Relaxed structures from a DFT study of the aqueous cleavage of the Si-O bond of Si(OSiH3)(OH)2-OSiH3 (a cluster model of SiO2) by acid hydrolysis with H3O⁺; 2 further explicit waters

They can include metastable forms and fragments. Learned potentials proposed many of the starting structures.

The reactants' complex (15 H, 7 O and 3 Si atoms, charge +1, singlet), relaxed in B3LYP-D4 in a continuum of water:
25
pbc="F F F"
O 1.903 -0.245 0.825
Si 0.348 -0.659 1.019
O -0.546 0.575 1.669
O -0.413 -0.96 -0.372
Si -0.472 -1.232 -1.996
O 0.326 -1.941 1.999
Si -0.442 -3.303 2.531
O -1.829 2.159 0.056
O 2.244 1.762 -0.972
O -0.258 2.399 -1.807
H 2.098 0.499 0.201
H -0.279 0.966 2.516
H -0.573 -2.69 -2.233
H 0.753 -0.703 -2.639
H -1.669 -0.551 -2.538
H 0.574 -4.182 3.149
H -1.086 -3.989 1.386
H -1.467 -2.928 3.533
H -2.629 1.703 -0.263
H -1.38 1.547 0.727
H -1.133 2.284 -0.791
H 2.78 1.457 -1.723
H 2.722 2.531 -0.619
H 0.669 2.196 -1.509
H -0.24 3.307 -2.15

The products' complex (15 H, 7 O and 3 Si atoms, charge +1, singlet), relaxed in B3LYP-D4 in a continuum of water:
25
pbc="F F F"
O 1.607 -0.608 -1.971
Si 0.005 -0.914 -1.803
O -0.498 -1.567 -3.205
O -0.842 0.393 -1.399
Si -0.997 1.991 -1.019
O -0.614 -0.713 1.825
Si -2.195 -0.371 2.239
O 1.416 0.828 2.01
O 3.028 0.263 0.209
O -0.153 -1.918 -0.515
H 1.947 -0.225 -2.795
H -1.445 -1.699 -3.369
H -0.811 2.169 0.439
H -2.355 2.424 -1.413
H 0.026 2.772 -1.753
H -2.934 0.152 1.066
H -2.117 0.651 3.305
H -2.865 -1.595 2.738
H -0.446 -1.25 1.006
H 0.588 0.223 1.946
H 1.117 1.744 1.866
H 2.565 -0.072 -0.597
H 3.62 -0.453 0.492
H 0.254 -2.798 -0.526
H 2.101 0.575 1.225

An intermediate (15 H, 7 O and 3 Si atoms, charge +1, singlet), relaxed in B3LYP-D4 in a continuum of water:
25
pbc="F F F"
O -0.025 1.438 -1.597
Si 0.33 0.459 -0.322
O 1.786 -0.303 -0.222
O -0.737 0.251 0.902
Si -1.53 1 2.142
O -0.47 -1.032 -1.156
Si -1.801 -1.908 -0.553
O 1.06 1.953 0.502
O 0.596 -1.699 -3.339
O 2.452 1.642 2.616
H -0.519 1.049 -2.333
H 1.814 -1.23 -0.501
H -2.594 0.077 2.595
H -2.126 2.272 1.671
H -0.587 1.27 3.253
H -2.048 -2.93 -1.593
H -2.961 -1.008 -0.419
H -1.44 -2.542 0.728
H 1.484 2.615 -0.07
H 1.646 1.823 1.338
H -0.058 -1.336 -2.064
H 0.017 -1.531 -4.101
H 0.81 -2.646 -3.385
H 3.046 0.876 2.554
H 1.854 1.438 3.355
